1. (11-20)-oriented InScSe<sub>2</sub> surface [R-3m], 5.8 Å film: TASK VBM depth below vacuum 4.28 eV